ordered Sn<sub>0.4</sub>Si<sub>0.1</sub>Ge<sub>0.5</sub> (Imm2) by rSCAN (remark: doubtful: it includes the strain energy of another functional's geometry) -> formation energy 0.08 eV/atom